Simulation summary

| Formula | Symmetry | Theory | Defect-free positron lifetime τ_bulk [ps] |
|---|---|---|---|
| LiAg2CeF6 | Fm-3m | r2SCAN, with the LDA for the positron | 168 |